Simulation summary

Formula	Symmetry	Case	Theory	Remark	Result
Ba8Ge2AsP	I4/mmm	-	HSE06	-	longitudinal speed of sound in a polycrystal 3.082 km/s; transverse speed of sound in a polycrystal 1.675 km/s; elastic Debye temperature 161.2 K
Sc2Cd	P63/mmc	-	HSE06	-	formation energy -0.26 eV per atom
Zr3Zn2In	P4/mmm	-	LDA	doubtful: it includes the strain energy of another functional's geometry	formation energy -0.32 eV per atom
Sn3Ge3Se2Te4	Cm	at 6 GPa	r²SCAN+rVV10	-	lowest optical phonon at the zone centre (negative if imaginary) 50.65 cm⁻¹
SrGe2 (strontium digermanide)	I41/amd	-	HSE06	-	calculated band gap 0.00 eV
Ag4Al	I4/m	-	HSE06	-	volume 17.1 Å³ per atom
Fe2BC	Amm2	-	r2SCAN	-	formation energy 0.16 eV per atom
Hf2Ir	I4/mmm	-	PET-MAD-S 1.6 (machine-learned potential)	without LO-TO splitting	highest zone-center phonon frequency 176 cm⁻¹
YFe2SiP	I4mm	-	HISS	-	lowest optical phonon at the zone centre (negative if imaginary) 186.6 cm⁻¹
In4NSbPAs	Cm	-	optB88-vdW	doubtful: it includes the strain energy of another functional's geometry	energy of mixing from In4NP2As and In4NSb2As in the Cm structure -5.214 meV/atom
GaB2P2Sb	P3m1	at 10 GPa	r²SCANh	-	calculated smallest direct gap 1.352 eV
Co2SbAsSe2	P21	-	HSE06	without LO-TO splitting	highest zone-center phonon frequency 324 cm⁻¹
MgZn2O3	P3m1	+3% isotropic strain within the (0001) plane	r2SCAN	-	mean lattice thermal conductivity at 300 K 29.01 W/(m K); lattice thermal conductivity across the c axis at 300 K 31.88 W/(m K); lattice thermal conductivity along the c axis at 300 K 23.27 W/(m K); mean lattice thermal conductivity at 300 K with a single isotope of each element 30.82 W/(m K)
Mg2Hf2Ti	I4/mmm	-	PBEsol+DMFT	-	largest lasting moment of a d shell in the paramagnet 0.080 μB; largest instantaneous moment of a d shell 1.623 μB; mass enhancement of the quasiparticles 1.041
Nb2VZn	P4/mmm	-	HSE06	-	calculated band gap 0.00 eV
GdSH	P63/mmc	-	PBEsol	-	volume 15.0 Å³ per atom